{"formula": "AuCu5Zn2", "sg": "Pbam", "case": "neutral Zn vacancy, 32-atom cell, from the pure elements", "xc": "r²SCAN", "defect formation enthalpy ΔHf [eV]": 1.22}
{"formula": "MgGa2SnN4", "sg": "Pm, no. 6", "case": "neutral magnesium on the tin site (Mg(Sn)), vs. pure elements, 32 atoms/cell", "xc": "MS-PBEl", "remark": "doubtful: it includes the strain energy of another functional's geometry", "defect formation enthalpy ΔHf [eV]": 1.05}
{"formula": "AuCu4", "sg": "C2/m, no. 12", "case": "neutral gold on the copper site (Au(Cu)), 30-atom supercell, Au-rich conditions", "xc": "HSE06", "remark": "doubtful: it includes the strain energy of another functional's geometry", "defect formation enthalpy ΔHf [eV]": 0.18}
{"formula": "Y5Ru2Au", "sg": "Fmmm, no. 69", "case": "neutral yttrium on the ruthenium site (Y(Ru)) (site 2 of 2), vs. pure elements, 32 atoms/cell", "xc": "PBEsol", "defect formation enthalpy ΔHf [eV]": 2.46}
{"formula": "Au12CuIn3", "sg": "Amm2", "case": "neutral N interstitial, 32-atom cell, from the pure elements", "xc": "vdW-DF3-opt1", "remark": "doubtful: it includes the strain energy of another functional's geometry", "defect formation enthalpy ΔHf [eV]": 2.49}
{"formula": "La2Ru3CoGa4", "sg": "P-4m2, no. 115", "case": "neutral interstitial lanthanum (La(i)), vs. pure elements, 30 atoms/cell", "xc": "r2SCAN+rVV10", "remark": "doubtful", "defect formation enthalpy ΔHf [eV]": 3.11}
{"formula": "LaTi2Zn9", "sg": "C2/m", "case": "neutral Ti vacancy, 36-atom cell, from the pure elements", "xc": "optPBE-vdW", "remark": "doubtful: it includes the strain energy of another functional's geometry", "defect formation enthalpy ΔHf [eV]": 1.85}
{"formula": "VMn2Se3", "sg": "Pm, no. 6", "case": "neutral selenium-site vacancy (v(Se)) (next to 2 Mn and 2 V), vs. pure elements, 24 atoms/cell", "xc": "SevenNet-l3i5 (machine-learned potential)", "remark": "doubtful: it includes the strain energy of another functional's geometry", "defect formation enthalpy ΔHf [eV]": 3.77}
{"formula": "Cs2TcBr4I2", "sg": "I4/mmm, no. 139", "case": "neutral cesium-site vacancy (V(Cs)), vs. pure elements, 36 atoms/cell", "xc": "PET-OMAD-S (machine-learned potential)", "defect formation enthalpy ΔHf [eV]": 3.65}
{"formula": "BiNbO4", "sg": "I41/a, no. 88", "case": "neutral niobium-site vacancy (V(Nb)), vs. pure elements, 24 atoms/cell", "xc": "r2SCAN+D3(BJ)", "defect formation enthalpy ΔHf [eV]": 14.41}
{"formula": "Fe14AlSi", "sg": "P4/mmm, no. 123", "case": "neutral iron-site vacancy (V(Fe)) (site 1 of 5), vs. pure elements, 32 atoms/cell", "xc": "PBEsol", "defect formation enthalpy ΔHf [eV]": 2.40}
{"formula": "La2Pt4GeSi3", "sg": "P-4m2, no. 115", "case": "neutral nitrogen in an interstitial position (N(i)), vs. pure elements, 30 atoms/cell", "xc": "BEEF-vdW", "remark": "doubtful: it includes the strain energy of another functional's geometry", "defect formation enthalpy ΔHf [eV]": 0.88}